Computed values

rhombohedral intermetallic CoNi2Pd2 (No. 160) / GGA-PBEsol / density of states within about 0.2 eV of the Fermi level 1.328 states/eV per atom / spin polarisation near the Fermi level -71.65 % / largest spin moment on one atom 1.864 μB
rhombohedral Fe2NF (No. 166) / GGA-PBE / density of states within about 0.2 eV of the Fermi level 0.659 states/eV per atom / mean Fermi velocity 2.361 10⁵ m/s / spin polarisation near the Fermi level -41.60 % / largest spin moment on one atom 1.599 μB